DFT results

Task: estimate the r2SCAN result for La2Ti2O5Se2 in C2/m.
Answer: electron m* (∥ b) 0.84 mₑ, electron effective mass along a 0.93 mₑ and electron effective mass perpendicular to the ab plane 18 mₑ

Task: estimate the r2SCAN result for the Fe-Co-Ni compound Fe8Co2Ni in C2/m.
Answer: unsigned quadrupole coupling constant (QCC) of Ni 5.08 MHz and highest NQR transition frequency for Ni 2.72 MHz